Calculated properties

compound  space group  functional  minimum direct band gap (QSGW) [eV]
RbKCO$_{3}$  No. 15  QSGW  9.00
Y$_{2}$ScN$_{3}$  No. 164  QSGW  2.33